First-principles data

[RPBE] adsorbed copper cluster of 3 atoms on clean IrO2(110), best structure from the search, no reaction with the substrate (remark: the same calculation in r2SCAN+rVV10 missed its lab check; may include a change of the surface itself; the thin slab distorts): binding energy per atom relative to isolated adatoms (positive = bound) = 0.26 eV, adatom detachment energy (one atom, final state an isolated adatom) = 0.11 eV
[LDA] antiparallel bilayer of H-WTe2 on SnS2 in AbC AcA stacking, stacking listed bottom to top, anions in uppercase, layers strained to a common in-plane lattice constant (remark: not checked against measurements): vertical distance between the nearest atomic planes of adjacent layers = 2.967 Å, electrostatic potential offset between vacuum plateaus (top minus bottom) = 345.7 mV, interlayer shear mode (SM) frequency for rigid layers = 22.6 cm⁻¹, LB mode frequency (rigid-layer approximation) = 32.5 cm⁻¹